DFT results

| formula | symmetry | case | functional | relative volume variation [%] |
|---|---|---|---|---|
| Zn2SnSe4 | I-4 | at p = 1.5 GPa | DFT (r2SCAN) | -3.436 |
| ordered AlP0.5Sb0.5 | R3m | at p = 1 GPa | DFT (r2SCAN) | -1.410 |